DFT results

Al3Hf2C4 (P63/mmc, hexagonal)
functional: DFT (r2SCAN)
enthalpy of formation: -0.7 eV per atom

LiY6Ca (P-6m2, hexagonal)
functional: PET-MAD-S 1.6 (machine-learned potential)
enthalpy of formation: 0.2 eV per atom

monoclinic AlGaO3 (C2/m, monoclinic)
functional: DFT (LDA)
enthalpy of formation: -2.9 eV per atom

AlInPAs (Pmm2, orthorhombic)
functional: LAK
remark: doubtful: it includes the strain energy of another functional's geometry
enthalpy of formation: -0.5 eV per atom